| crystal | system | method | remark | initial-state O 1s core-level binding energy shift relative to the O average in the defect-free film [eV] | O 1s binding energy shift without final-state effects, relative to the same atom in the absence of the defect [eV] |
|---|---|---|---|---|---|
| amorphous oxide of In and Zn in the atomic ratio 1:1 | O atom (bonded to 2 In and 2 Zn; 3.57 Å from the defect) at an O vacancy holding one H (charge +1; as H on metal; the missing O was bonded to 4 In; nearest metals In at 2.1 Å, In at 2.1 Å, In at 2.4 Å, In at 2.5 Å and In at 3.6 Å) | r2SCAN meta-GGA | not checked against measurements; a learned potential made the glass; without the cell's charged background, about 0.2 eV higher per unit of positive charge; with the core hole its sign may differ | -0.22 | 0.06 |
| amorphous indium gallium zinc oxide with an atomic ratio of In:Ga:Zn = 4:2:3 | O atom (bonded to 1 In, 2 Ga and 1 Zn; 2.73 Å from the defect) at an O vacancy holding one H (charge -1; as H on metal; the missing O was bonded to 2 In and 1 Ga; nearest metals In at 1.9 Å, In at 2.1 Å, Ga at 2.9 Å, In at 3.1 Å and Ga at 3.2 Å) | r2SCAN meta-GGA | not checked against measurements; a learned potential made the glass; it may ionize in a larger cell; metals trap two of the electrons, and in HSE06 such forms are almost never as stable as charge +1; includes a lasting rearrangement of the glass; without the cell's charged background, about 0.2 eV higher per unit of positive charge; with the core hole its sign may differ | 0.30 | 0.02 |
| amorphous indium gallium zinc oxide with an atomic ratio of In:Ga:Zn = 1:1:2 | O atom (bonded to 2 In and 2 Zn; 3.44 Å from the defect) at an O vacancy holding one H (charge -1; as H on metal; the missing O was bonded to 2 In and 2 Zn; nearest metals In at 1.7 Å, Zn at 1.9 Å, Zn at 2.0 Å, Zn at 2.6 Å and Zn at 3.3 Å) | r2SCAN meta-GGA | not checked against measurements; a learned potential made the glass; it may ionize in a larger cell; metals trap two of the electrons, and in HSE06 such forms are almost never as stable as charge +1; includes a lasting rearrangement of the glass; without the cell's charged background, about 0.2 eV higher per unit of positive charge; with the core hole its sign may differ | 0.21 | -0.18 |
| amorphous InGaZnO4 | O atom (neighbours Ga at 1.86 Å (which has 4 O), Zn at 1.95 Å (4 O), In at 2.13 Å (6 O); 1.99 Å from the defect) at an O vacancy (charge +2; the missing O was bonded to 2 Ga and 1 Zn; nearest metals Ga at 2.1 Å, Zn at 2.2 Å, Ga at 2.6 Å, Zn at 3.0 Å and In at 3.2 Å) | r2SCAN meta-GGA | not checked against measurements; a learned potential made the glass; without the cell's charged background, about 0.2 eV higher per unit of positive charge; with the core hole its sign may differ | 0.14 | 0.81 |